Computed values

formula  space group  case  method  energy of substitution [eV]
GeSi11  P1  silicon-site gallium (GaSi) (site 4 of 6), 1/33 substitution  GGA-PBE  0.70